First-principles data

Within DFT (r2SCAN), a neutral hydrogen interstitial (Hᵢ) in S₂Zr₅ (space group No. 2) (28-atom cell) is found to have a density of states within about 0.4 eV of the Fermi energy of 0.618 states/eV per atom.
A neutral missing strontium atom (V(Sr)) in Ca₂Ga₂Sr (space group No. 127) (30-atom cell) was studied in HISS (remark: doubtful), where its density of states within about 0.4 eV of the Fermi energy equals 0.471 states/eV per atom.
Within rev-vdW-DF2, Pb substituting for W in WGe2 (space group I4/mmm) (11.1% Pb) is found to have a density of states within about 0.4 eV of the Fermi energy of 0.313 states/eV per atom.
Within MS-PBEl, a nitrogen atom occupying an oxygen lattice site (N(O)) (site 2 of 2) in AtCs₄O₅ (space group No. 79) (1 in 15) is found to have a density of states within about 0.4 eV of the Fermi energy of 0.217 states/eV per atom.
Within optPBE-vdW, Sn substituting for Si (next to 6 Pt and 3 Ti) in Ti3Pt4Si4 (space group C2/m) (1 in 12) is found to have a density of states within about 0.4 eV of the Fermi energy of 0.577 states/eV per atom.
A neutral carbon interstitial (Cᵢ) in B₂CaPt₆ (space group No. 162) (27-atom cell) was studied in optB88-vdW, where its density of states within about 0.4 eV of the Fermi energy equals 0.270 states/eV per atom.
Within DFT (PBEsol), Mn substituting for Ni in MgNi2Sb (space group Fm-3m) (1 in 16) is found to have a density of states within about 0.4 eV of the Fermi energy of 0.471 states/eV per atom, a spin polarization P close to the Fermi level of 0.13 %, a net magnetic moment of the simulation cell (spin only) of 2.672 Bohr magnetons and a maximum atom-resolved spin moment of 2.787 Bohr magnetons.
A tin atom occupying a titanium lattice site (Sn(Ti)) (site 1 of 3) in CHf₄N₆Ti₃ (space group No. 160) (8.33% Sn) was studied in SG4, where its density of states within about 0.4 eV of the Fermi energy equals 0.337 states/eV per atom.